Calculated properties

Mg2Ge3O8 (P63mc), Cu substituting for Mg (4-fold site), 1 in 4 by TASK => M_tot per cell 0.995 μB, largest local magnetic moment (spin contribution) 0.665 μB